compound	space group	functional	result	experiment
tetragonal Na₃SbS₄	#114	r2SCAN+rVV10	calculated bandgap energy 2.38 eV	-
α-BeCl₂	-	r2SCAN	formation enthalpy -1.64 eV per atom	formation enthalpy = -117.1 kcal/mol, or -1.693 eV/atom (α', direct combustion of elements)